Calculated properties

Formula & Space group & System & Theory & Remark & ⁸⁷Sr A-tensor principal component with the smallest absolute value [MHz] & ⁸⁷Sr A-tensor principal component (second largest in magnitude) [MHz] & Principal HFCC A(⁸⁷Sr), greatest in magnitude [MHz] \\
\hline
hafnium dioxide & Pca2_1 & Sr dopant on a Hf site paired with a Sr dopant on a Hf site (Sr_Hf–Sr_Hf), charge 0, spin 1, about C1 symmetry, nucleus: Sr with 8 O at 2.31 to 3.09 Å, part of the defect, 3.35 Å from the atom with the most spin & HSE06 & the electron may be partly the host's own; the isotropic part lacks core polarization & -0.03 & 0.05 & 0.08 \\